DFT results

Q: What does r²SCAN+rVV10 give for monoclinic CsTl2BS3 [P21/m]?
A: The average electron effective mass is 0.61 m0.

Q: What does r2SCAN give for tetragonal VPt5P [P4/mmm]?
A: The density of electronic states at εF is 0.42 per eV per atom.

Q: What does r²SCAN+U give for CrHPO3·2H2O [P212121]?
A: The dNN(H–O) is 0.97 Å, the dNN(H–P) is 1.40 Å, the dNN(P–O) is 1.53 Å and the dNN(Cr–O) is 2.02 Å.

Task: estimate the r2SCAN result for BaSr2Ag [Pnma].
Answer: dNN(Sr–Ag) 3.30 Å and dNN(Ba–Ag) 3.38 Å

Task: estimate the r²SCAN+rVV10 result for C4H12Cl2CoN20 [P4nc].
Answer: DOS effective mass md* of the conduction band 17 m0, CB effective density of states at 300 K 1.8e+21 per cm³, energy separation to the next conduction band of the same spin 0.00 eV, valence-band hole effective mass 26 m0, hole density-of-states effective mass 9.7 m0 and NV (300 K) 7.6e+20 per cm³

Q: What does r²SCAN+rVV10 give for SbAsSe3 [P21/m]?
A: The per-atom electron population of the occupied Sb(5s) states is 1.9, the mean energy of the filled antimony 5s states measured from the valence band edge is -8.62 eV, the per-atom electron population of the occupied Sb(5p) states is 2.6, the per-atom electron population of the occupied As(4s) states is 1.9, the mean energy of the filled arsenic 4s states measured from the valence band edge is -10.48 eV and the per-atom electron population of the occupied As(4p) states is 2.7.

Task: estimate the r²SCAN+rVV10 result for tetragonal CaLaP [I4/mmm].
Answer: unscreened plasma frequency 2.06 eV, rms Fermi velocity ⟨v_F²⟩^(1/2) 2.23 ×10⁵ m/s, ρλ 33.2 ×10⁻¹⁶ Ω m², ħω_p,min 0.41 eV, largest intraband plasma frequency 2.50 eV and resistivity × MFP along the best axis 22.9 ×10⁻¹⁶ Ω m²

Q: What does r2SCAN give for hexagonal Sr2NiZn2P3 [P63/mmc]?
A: The site-resolved magnetic moment (Ni) is 0.18 Bohr magnetons.

Task: estimate the r2SCAN result for BaIrGa3 [Imma].
Answer: L* (CIELAB colour) 76, CIELAB a* 1, CIELAB b* (+ yellow, − blue) -3 and C*ab 3

Q: What does r2SCAN give for orthorhombic SrYRh2In4 [Amm2]?
A: The ρλ figure of merit along the worst transport axis is 20.3 ×10⁻¹⁶ Ω m².

Q: What does r²SCAN+rVV10 give for monoclinic Zr2TeSe3 [Cc]?
A: The in-plane electron effective mass is 0.37 m0, the DOS effective mass md* of the conduction band is 1.1 m0, the CB effective density of states at 300 K is 2.9e+19 per cm³, the ΔE to next CB is 0.00 eV, the valence-band hole effective mass is 0.32 m0 and the in-plane hole mass is 0.22 m0.

Q: What does r2SCAN give for cubic Mn2Fe21B6 [Fm-3m]?
A: The average volume per atom is 10 Å³/atom.

Q: What does r2SCAN give for hexagonal Sc3Rh2PdSn3 [P-62m]?
A: The mean ε2 over 800–2500 nm (interband only, no Drude term) is 17.

Q: What does r²SCAN+rVV10 give for ScZrSb2 [I41/amd]?
A: The unscreened Drude plasma frequency ħω_p is 3.94 eV, the minimum Drude plasma frequency over polarization directions is 3.04 eV, the lowest plasmon excitation energy is 16.28 eV, the fraction of incident sunlight absorbed by an opaque specimen is 54 %, the luminous transmittance of a 10 nm thick film is 31 % and the width of the hyperbolic frequency range is 0.00 eV.

Task: estimate the r²SCAN+U result for SrCaMnRuO6 [P21].
Answer: magnetic moment per atom 0.1 μB/atom

Q: What does r²SCAN+rVV10 give for C18H16CoN6O2S2 [P-1]?
A: The Co-site Vzz is 14.8 ×10²¹ V/m², the EFG asymmetry parameter η at the Co site is 0.51, the unsigned quadrupole coupling constant (QCC) of Co is 151 MHz, the Co NQR frequency ν_NQR (highest line) is 31.4 MHz, the O-site Vzz is -14.5 ×10²¹ V/m² and the EFG asymmetry parameter η at the O site is 0.54.